## InGaZnO₄ in a low-density amorphous state at 4.75 g/cm³, In atom (bonded to 5 O; 3.60 Å from the defect) at an O vacancy with one H 4.1 Å away (charge +1; as H on metal; the missing O was bonded to 2 Ga and 1 Zn; the metals nearest to the vacant site are Zn at 2.0 Å, Ga at 2.5 Å, Ga at 3.3 Å, In at 3.6 Å and In at 3.7 Å)
LAK on r²SCAN geometries results
remark: such values missed their lab check, which had only other elements; a learned potential made the glass; includes a lasting rearrangement of the glass
quadrupole coupling C_Q of ¹¹⁵In: 86 MHz